DFT results

the copper aluminum silicide Cu₂AlSi₂ [P3̄m1] was studied in PBEsol (remark: without LO-TO splitting), where its ω_max(Γ) equals 306 cm⁻¹.
the potassium silver fluoride KAgF₂ [P6₃/mmc] was studied in PET-MAD-S 1.6 (machine-learned potential), where its bulk modulus B equals 51 GPa.
Within rVV10, 3R-NbSe₂ is found to have a density of states within about 0.4 eV of the Fermi energy of 0.759 states/eV per atom.
Within LDA, ReMoS3Te [P3m1] (at 3 GPa) is found to have a volume of 17.3 Å³/atom.